Q: What does HISS give for a Si dangling bond (backed by three Si, a centre of the Pb family) with added SH near the interface of SiO₂/Si₀.₇₅Ge₀.₂₅(110) interface with the Si₀.₇₅Ge₀.₂₅ strained to Si (depth in Si₀.₇₅Ge₀.₂₅ = 0.8 Å, relative to interface 2) (remark: one site in one model; shallow levels aren't counted; a lower structure may be missing)?
A: The thermodynamically stable charge state for all Fermi levels in the Si₀.₇₅Ge₀.₂₅ gap is 0.00 e.